Calculated properties

[RPBE//rev-vdW-DF2] CHOH* → COH* + H*, Al/Cu-terminated η2-CuAl(001), axes b < c < a (remark: not checked against measurements): ΔE of reaction with adsorbates at infinite separation = 1.08 eV
[rev-vdW-DF2] surface reaction N₂H₄(ads) → 2 NH₂(ads) on Rh(111) with 1.9 preadsorbed Cp ligands per nm², supercell area of 1.57 nm² (remark: not checked against measurements): ΔE of reaction with adsorbates at infinite separation = -1.32 eV
[RPBE//r2SCAN+rVV10] AlN(101̄0) with each topmost Al capped by one NH₂ and each topmost N by one H, etch step *Al + *NH2 + HCl(g) → *Al-Cl + NH3(g) (HCl turning NH2 into NH3; once the site has reacted with 1 HCl), cell area 0.93 nm² (remark: not checked against measurements; other bonds change too): reaction energy ΔE at the most favourable site found (isolated reactants to isolated products) = -0.43 eV
[RPBE//rev-vdW-DF2] dissociation of adsorbed Si₃H₈ into adsorbed SiH₃SiH₂SiH₂ and adsorbed H on the Si-terminated (011) surface of MnP-type RhSi (b < a < c setting) precovered with 8.8 Cl per nm², supercell area of 1.58 nm² (remark: not checked against measurements): ΔE of reaction with adsorbates at infinite separation = -0.86 eV
[optB88-vdW//rev-vdW-DF2] reaction Ti(CH3)Cp2* → Ti(CH3)(Cp)* + (Cp)* on Si-terminated TiSi(210) (axes b < c < a) (remark: this method puts whole depositions too far uphill): ΔE of reaction with adsorbates at infinite separation = -0.80 eV
[RPBE//rev-vdW-DF2] the reaction CHNH* → HCN* + H* on Al-terminated Ni2Al3(10-11) (remark: not checked against measurements): ΔE of reaction with adsorbates at infinite separation = 0.22 eV
[r2SCAN+rVV10] otherwise unpassivated InAs(110) surface, reaction C2H5* → H* + C2H4(g) (β-hydride elimination; the group's β H atom goes to a surface As atom that is three or more bonds from its site) at two bonded surface atoms (In-C2H5 and bare As), 1.57 nm² supercell (remark: not checked against measurements; the initial surface has a lower form): reaction energy including product desorption = 0.90 eV, E_rxn, adsorbed final state, no desorption = 0.36 eV
[HSE06-D3(BJ)//r2SCAN+rVV10] clean GaAs(001)-c(4×4)β, reaction AsH2C(CH3)3(g) → AsHC(CH3)3* + H* (dissociative adsorption) at the two atoms of one dimer (bare As and bare As), the dimer is the middle one of its block, 1.28 nm² cell (remark: not checked against measurements; other bonds change too): reaction energy ΔE, separated reactants → product = 0.17 eV